[HSE06] NaRuBi2O6 [P21/c], (001) surface, 16.0 Å film (remark: not the ground state; doubtful: two programs disagree under PBEsol): magnetic moment per atom = 0.30 μB per atom
[HSE06] intermetallic RuCo2Al [No. 225], (110) face, 4.1 Å thick film: magnetic moment per atom = 1.19 μB per atom
[PBEsol+U] V3PO7, (11-20)-oriented film, about 8 Å thick, orientation given in the ordered crystal's axes, with manganese in place of the outermost vanadium: magnetic moment per atom = 0.73 μB per atom
[HISS] triclinic copper tungstate [No. 2], (110) face, 3.4 Å thick film (remark: not the ground state): magnetic moment per atom = 0.17 μB per atom